MgSc$_{2}$Au$_{4}$In (R$\bar{3}$m) by PBEsol → E$_{f}$ -0.72 eV/atom
In$_{2}$GaPAs$_{2}$ (P3m1) by r2SCAN → lattice parameter a 4.167 angstrom, unit cell dimension c 20.48 angstrom